Calculated properties

Calculations on a 2-atom Ir cluster on bare TiN(100) (unreacted with the surface) with r2SCAN+rVV10 (remark: this method missed its lab check) yield an energy of the heaped or upright form less the flat-lying form of 1.18 eV.
With HSE06+D3(BJ)//r2SCAN+rVV10, we obtain for a supported Ta_6 cluster on bare α-Al2O3(0001) (without surface reaction) (remark: the same calculation in r2SCAN+rVV10 missed its lab check; the program warned about an electronic state; the flat form isn't level) an energy of the heaped or upright form less the flat-lying form of 0.55 eV.
With r2SCAN+rVV10, we obtain for Ir_6 supported on CH3-passivated Si(111), every top-layer Si atom capped by a single CH3 (without surface reaction) (remark: this method missed its lab check; may include a change of the surface itself; a larger cell may hold a lower, longer shape; rests on an intact structure that is metastable against reacting with the surface; the flat form isn't level) an energy of the heaped or upright form less the flat-lying form of -0.90 eV.
Calculations on a 3-atom cluster of copper on an α-cristobalite SiO2(101) slab terminated with 4.9 single silanols nm⁻² (without surface reaction) with PBEsol (remark: the same calculation in r2SCAN+rVV10 missed its lab check; may include a change of the surface itself) yield an energy of the heaped or upright form less the flat-lying form of 0.12 eV.